r²SCAN gives Tl2TiO3 (space group Pnma) a formation energy per atom of -2.08 eV/atom.
r²SCAN predicts that Zr2TiN (space group R-3m) has a K_0 of 133 GPa.
r²SCAN gives a hexagonal Ti3SiN2(10-10) slab (space group P63/mmc, No. 194) an E_ad (intact H2O, r2SCAN) of -0.75 eV.
r²SCAN predicts that He in an interstitial position in hexagonal ZrScN (space group P-6m2, No. 187) has a He–host binding energy for a single guest atom of -1.94 eV, a ΔV on adding one He atom of 6.3 Å^3 and a change in total magnetization of the cell upon insertion of one He atom of 0.14 μ_B.
r²SCANh gives cubic In31SbN32 (space group Pm-3m, No. 221) a crystallographic density D_x of 8.51 g cm⁻³ and an energy above the convex hull of competing phases of 215 meV atom⁻¹.
the study of doping limits (r²SCAN, against HSE06's band edges) gives K3Tl(SeO3)2 (space group P-3) an n-type Fermi-level pinning position below the conduction band edge of 2.65 eV.
HSE06 with spin-orbit coupling where it matters, at 300 K gives monoclinic CdSbP (space group C2, No. 5) a hole density-of-states effective mass (HSE06) of 0.66 mₑ.
LDA gives orthorhombic IrYSi (space group Pnma, No. 62) a mean atomic volume of 17.1 Å³/atom.